LAK on r²SCAN+rVV10 geometries gives WSe₂ (2H polytype, P63/mmc) containing 5.0×10²⁰ Br atoms per cm³ on 1.56% of its Se lattice sites (layered bulk, neutral dopants in a periodic supercell, undoped r2SCAN+rVV10 lattice parameters, without SOC) (remark: not checked against measurements) a valence-band shift ΔE_v relative to the undoped crystal, aligned at the host cores of -0.024 eV, an unfolded weight at the valence band edge E_v of 99 %, a Br contribution to the valence band maximum of 0.1 %, a valence band edge spin splitting (minority minus majority) of 0.016 eV, a dopant-induced CB edge shift (host-core reference) of -0.068 eV and a Bloch character retained by the conduction band edge of 88 %.

TASK on r²SCAN geometries gives F-43m GaP containing 3.9×10²⁰ cm⁻³ of Sn_Ga defects (1.56% of Ga sites) (neutral dopants arranged periodically, fixed undoped r2SCAN cell, without spin-orbit interaction) (remark: not checked against measurements; its carriers are neither clearly free nor bound) a valence-band shift ΔE_v relative to the undoped crystal, aligned at the host cores of -0.015 eV, an unfolded weight at the valence band edge E_v of 100 % and a Sn contribution to the valence band maximum of 0.3 %.